DFT results

Sr3(AsO4)2 (space group R-3m) / r2SCAN / formation energy -2.52 eV/atom [experiment: formation enthalpy -3317.1 kJ/mol (298 K)]
SnIrS4 (space group Pbcm) / r2SCAN / volume 22.0 Å³/atom
CuCd2O3 (space group Immm) / r2SCAN+U / density 7.73 g/cm³ / energy above competing phases 103 meV/atom
La2PdAg2Bi4 (space group Amm2) / r2SCAN+rVV10 / density 10.04 g/cm³ / energy above competing phases 39 meV/atom / cohesive energy 3.91 eV/atom / states at Fermi level 0.42 per eV per atom
KNO (space group Imm2) / r2SCAN+rVV10 / magnetic moment 0.00 μB/atom
Y4AgGa3 (space group Amm2) / r2SCAN / volume 24.1 Å³/atom
ScAlSiO5 (space group P-1) / r2SCAN / formation energy -3.35 eV/atom
MnRu2O6 (space group P42/mnm) / HSE06 / mean altermagnetic splitting in HSE06 0.031 eV